crystal	symmetry	system	functional	result	experiment
RbLiHfF6	P312	-	evGW@r²SCAN	calculated band gap 12.6 eV	-
TaNiSi	F-43m	(001) in-plane biaxial strain of +2%	TM	density of states within about 0.2 eV of the Fermi level 0.714 states/eV per atom; mean Fermi velocity 3.845 10⁵ m/s; energy relative to the unstrained cell 10.54 meV/atom; mean in-plane stress, positive in tension 5.971 GPa	-
AlB4P3As2	R3m	-	revPBE0	volume 14 Å³ per atom	-
HgMg3Se3Te	P3m1	+1.2% biaxial strain in the (11-20) plane	PET-OMat-S+D3(BJ) (machine-learned potential)	energy relative to the unstrained cell 1.462 meV/atom; mean in-plane stress, positive in tension 0.694 GPa	-
Fe2Co4NiPtB4	Amm2	-	PET-OMat-S (machine-learned potential)	shear modulus (Hill average) 84.76 GPa; Young's modulus (Hill average) 227.9 GPa; highest zone-centre vibration of the computed cell 528.0 cm⁻¹; Poisson's ratio (Hill average) 0.345; longitudinal speed of sound in a polycrystal 6.110 km/s; transverse speed of sound in a polycrystal 2.975 km/s	-
KNS3	R3m	-	PET-MAD-S 1.6 (machine-learned potential)	elastic constant C11 34.48 GPa; elastic constant C12 12.33 GPa; elastic constant C13 -0.06 GPa; elastic constant C33 12.99 GPa; elastic constant C44 -1.36 GPa	-
Al2PSb	Pmc21	-	HISS	calculated smallest direct gap 1.739 eV	-
MgSbO2F	P2_1/m	under uniaxial strain of -2% in the [001] direction	r²SCANh	calculated band gap 4.4 eV	-
Ga4AsSb3	P-4m2	-	TM	formation energy -0.1 eV per atom	-
Mg3NP	Pm-3m	-	HSE06 hybrid DFT	calculated smallest direct gap 2.499 eV	-
Pt	Fm-3m	+3% uniaxial strain along [001], other dimensions held	HISS	calculated band gap 0.0 eV	unstrained Pt (Fm-3m): band gap = 0 eV (a metal, no gap)
Na2Mg2PSb	P4mm	-	WC	electron effective mass 0.21 electron masses	-
Al6N5As	P31m	-	r2SCAN meta-GGA	lowest optical phonon at the zone centre (negative if imaginary) 182.0 cm⁻¹; mean lattice thermal conductivity at 300 K 51.18 W/(m K); lattice thermal conductivity across the c axis at 300 K 49.34 W/(m K); lattice thermal conductivity along the c axis at 300 K 54.86 W/(m K); mean lattice thermal conductivity at 300 K with a single isotope of each element 51.20 W/(m K)	-
YAuP	P-6m2	-	r2SCAN meta-GGA	volume 20 Å³ per atom	-
Rb2MnCl4Br2	I4/mmm	-	BLYP	lowest optical phonon at the zone centre (negative if imaginary) 31.59 cm⁻¹	-
RbNaS	P4/nmm	in the unit cell of CsNaS	DD-PBE0	calculated smallest direct gap 3.904 eV	-